## W7Ge (Pm-3)
hybrid DFT (HSE06) results
D(E) averaged from about 0.2 eV below to about 0.2 eV above EF: 0.385 states/eV per atom

## LiCd₂GaTe₄ (I4̄2m), under 3 GPa pressure
DFT (r2SCAN) results
unit cell dimension a: 6.307 Å
c: 12.20 Å
mass density: 5.557 g/cm3
mean nearest-neighbor separation: 2.649 Å
d_min(Te–first shell): 2.594 Å
longest Te–neighbour distance in the first coordination sphere: 2.775 Å